First-principles data

We ran r2SCAN on Ga-doped wurtzite Al0.67Sc0.33N with Ga on 25% of cation sites (zero external stress, random alloy modelled by one Al20Sc16Ga12N48 SQS, no domain walls) (remark: not checked against measurements) and found that its C11 is 301 GPa, its C12 is 144 GPa, its C13 is 127 GPa, its C33 is 224 GPa and its C44 is 92 GPa.

We ran HSE06 on Mg-Mo co-doped wurtzite AlN with 12.5% Mg and 4.17% Mo on the cation sites (zero external stress, random alloy modelled by one Al40Mg6Mo2N48 SQS, no domain walls) (remark: not checked against measurements) and found that its C11 is 354 GPa, its C12 is 134 GPa, its C13 is 110 GPa, its C33 is 292 GPa and its C44 is 108 GPa.

When ZrO2 (polar orthorhombic Pca2₁) doped with Al on 6.25% of the cation sublattice and charge-balanced by vacancies on 1.56% of O sites ((001) film with ε_xx = ε_yy = -1% in the film plane, one quasirandom Zr30Al2O63 supercell, monodomain, index 1 for the long axis, index 3 for the polarization direction relative to fluorite) is calculated with LDA (remark: not checked against measurements), the C11 is 387 GPa, the C22 is 403 GPa, the C33 is 415 GPa, the C23 is 148 GPa, the C13 is 131 GPa and the C12 is 171 GPa.

When wurtzite ZnO with Mg on 16.7% of the cation sites ((0001) film at +3% biaxial strain, one quasi-random Zn40Mg8O48 cell, single domain) is calculated with PBEsol (remark: not checked against measurements), the C11 is 189 GPa, the C12 is 104 GPa, the C13 is 98 GPa, the C33 is 140 GPa and the C44 is 45 GPa.

We ran LDA on HfO2 (polar orthorhombic Pca2₁) doped with Y on 6.25% of the cation sublattice and charge-balanced by vacancies on 1.56% of O sites ((001) film with ε_xx = ε_yy = +3% in the film plane, one quasirandom Hf30Y2O63 supercell, monodomain, index 1 for the long axis, index 3 for the polarization direction relative to fluorite) (remark: not checked against measurements) and found that its C11 is 233 GPa, its C22 is 353 GPa, its C33 is 334 GPa, its C23 is 105 GPa, its C13 is 73 GPa and its C12 is 63 GPa.

We ran r2SCAN on Zn-Si co-doped wurtzite Al0.75Sc0.25N with 8.33% Zn and 8.33% Si on the cation sites (zero external stress, random alloy modelled by one Al28Sc12Si4Zn4N48 SQS, no domain walls) (remark: not checked against measurements) and found that its C11 is 321 GPa, its C12 is 144 GPa, its C13 is 124 GPa, its C33 is 257 GPa and its C44 is 99 GPa.

When Pca2_1 Hf0.5Zr0.5O2:(Al,Gd) with 6.25% Al and 6.25% Gd on the cation sublattice and 3.12% charge-compensating V_O on the O sublattice (at zero stress, single quasirandom Hf14Zr14Al2Gd2O62 supercell without domain walls, tensor axes: 1 long axis, 3 along P (P = 0 in fluorite)) is calculated with PBEsol (remark: not checked against measurements), the C11 is 315 GPa, the C22 is 365 GPa, the C33 is 345 GPa, the C23 is 126 GPa, the C13 is 114 GPa and the C12 is 140 GPa.

We ran PBEsol on Ga-Gd co-doped wurtzite AlN with 16.7% Ga and 16.7% Gd on the cation sites (zero external stress, random alloy modelled by one Al32Ga8Gd8N48 SQS, no domain walls) (remark: not checked against measurements) and found that its C11 is 284 GPa, its C12 is 131 GPa, its C13 is 111 GPa, its C33 is 279 GPa and its C44 is 80 GPa.

When Y-doped wurtzite Al0.75Sc0.25N with Y on 16.7% of cation sites ((0001) layer biaxially strained by +1%, one quasi-random Al28Sc12Y8N48 structure, one polar domain) is calculated with LDA (remark: not checked against measurements), the C11 is 260 GPa, the C12 is 149 GPa, the C13 is 134 GPa, the C33 is 164 GPa and the C44 is 98 GPa.

We ran PBEsol on Lu-doped wurtzite Al0.75Sc0.25N with Lu on 12.5% of cation sites (zero external stress, random alloy modelled by one Al30Sc12Lu6N48 SQS, no domain walls) (remark: not checked against measurements) and found that its C11 is 276 GPa, its C12 is 148 GPa, its C13 is 130 GPa, its C33 is 178 GPa and its C44 is 96 GPa.

We ran LDA on wurtzite AlN with Ca on 25% of the cation sites and Ta on 12.5% of the cation sites (stress-free, one quasi-random Al30Ca12Ta6N48 cell, single domain) (remark: not checked against measurements) and found that its C11 is 237 GPa, its C12 is 121 GPa, its C13 is 97 GPa, its C33 is 147 GPa and its C44 is 69 GPa.

When polar orthorhombic (Pca21) HfO2 with La on 6.25% of the cation sites and compensating vacancies on 1.56% of the O sites ((111) film at +2% biaxial strain, one quasi-random Hf30La2O63 cell, single domain, axis 1 the long one and 3 along the polarization as counted from fluorite) is calculated with r2SCAN+rVV10 (remark: not checked against measurements), the C11 is 275 GPa, the C22 is 355 GPa, the C33 is 360 GPa, the C23 is 110 GPa, the C13 is 74 GPa and the C12 is 96 GPa.